When Sb on the Si site (SbSi) (site 3 of 5) in Sn6GeSi5 (Pm) (1 in 10) is calculated with r²SCAN, the density of states within about 0.4 eV of the Fermi energy is 0.153 states/eV per atom.
When Ge substituting for Sb in Y4As3Sb (Cmmm) (1 in 4) is calculated with r²SCAN, the density of states within about 0.4 eV of the Fermi energy is 0.181 states/eV per atom.
We ran SCAN+rVV10 on a neutral Co-on-Ru antisite defect (CoRu) (site 2 of 2) in Ru3CoNi2Al6 (I4/mmm) (24-atom cell) and found that its density of states within about 0.4 eV of the Fermi energy is 0.309 states/eV per atom.
We ran GGA-PBEsol on Pd on the Nb site (PdNb) in AlB2-type niobium diboride (1 in 8) and found that its density of states within about 0.4 eV of the Fermi energy is 0.308 states/eV per atom.